{"formula": "am-InGaZnO₄", "case": "O atom (neighbours Ga at 1.78 Å (which has 3 O), Zn at 1.94 Å (5 O), Zn at 2.05 Å (6 O); 2.83 Å from the defect) at an O vacancy (charge +1; the missing O was bonded to 1 In, 1 Ga and 2 Zn; nearest metals Ga at 1.9 Å, Zn at 2.2 Å, Zn at 2.3 Å, In at 2.5 Å and Zn at 3.3 Å)", "xc": "DFT (r2SCAN)", "remark": "not checked against measurements; a learned potential made the glass; it may ionize in a larger cell; this form is never the stable one in HSE06", "isotropic ¹⁷O hyperfine coupling [MHz]": -43.2, "principal ¹⁷O hyperfine value (smallest in size) [MHz]": -33.4, "principal ¹⁷O hyperfine value (middle in size) [MHz]": -33.7, "principal ¹⁷O hyperfine value (largest in size) [MHz]": -62.3}
{"formula": "amorphous In-Ga-Zn-O (In:Ga:Zn = 3:1:2)", "case": "O atom (neighbours In at 2.14 Å (which has 6 O), In at 2.17 Å (4 O), Zn at 2.20 Å (5 O), In at 2.21 Å (6 O); 3.76 Å from the defect) at an O vacancy holding one H (charge 0; as H on metal; the missing O was bonded to 3 In and 1 Ga; nearest metals In at 2.0 Å, Ga at 2.1 Å, In at 2.2 Å, In at 2.3 Å and Zn at 3.2 Å)", "xc": "DFT (r2SCAN)", "remark": "not checked against measurements; a learned potential made the glass; it may ionize in a larger cell; this form is never the stable one in HSE06", "isotropic ¹⁷O hyperfine coupling [MHz]": -37.3, "principal ¹⁷O hyperfine value (smallest in size) [MHz]": -28.0, "principal ¹⁷O hyperfine value (middle in size) [MHz]": -28.1, "principal ¹⁷O hyperfine value (largest in size) [MHz]": -55.7}
{"formula": "amorphous In-Ga-Zn-O (In:Ga:Zn = 4:2:3)", "case": "O atom (neighbours Ga at 1.92 Å (which has 3 O), Ga at 2.02 Å (5 O), In at 2.19 Å (6 O), In at 2.22 Å (6 O); 2.96 Å from the defect) at an O vacancy (charge +1; the missing O was bonded to 1 In, 1 Ga and 1 Zn; nearest metals Ga at 1.7 Å, Zn at 1.9 Å, In at 2.1 Å, In at 3.2 Å and Ga at 3.3 Å)", "xc": "DFT (r2SCAN)", "remark": "not checked against measurements; a learned potential made the glass; this form is never the stable one in HSE06", "isotropic ¹⁷O hyperfine coupling [MHz]": -32.9, "principal ¹⁷O hyperfine value (smallest in size) [MHz]": -26.1, "principal ¹⁷O hyperfine value (middle in size) [MHz]": -26.2, "principal ¹⁷O hyperfine value (largest in size) [MHz]": -46.6}
{"formula": "Ga-Zn-O in the amorphous phase (Ga:Zn at. ratio 1:2)", "case": "O atom (neighbours Ga at 1.86 Å (which has 4 O), Zn at 1.99 Å (4 O), Zn at 2.08 Å (4 O), Zn at 2.15 Å (3 O); 3.47 Å from the defect) at an O vacancy (charge +1; the missing O was bonded to 4 Zn; nearest metals Zn at 1.8 Å, Zn at 2.4 Å, Zn at 2.5 Å, Zn at 2.5 Å and Ga at 3.2 Å)", "xc": "LAK on r2SCAN geometries", "remark": "not checked against measurements; a learned potential made the glass; this form is never the stable one in HSE06", "isotropic ¹⁷O hyperfine coupling [MHz]": -62.8, "principal ¹⁷O hyperfine value (smallest in size) [MHz]": -56.6, "principal ¹⁷O hyperfine value (middle in size) [MHz]": -56.8, "principal ¹⁷O hyperfine value (largest in size) [MHz]": -75.2}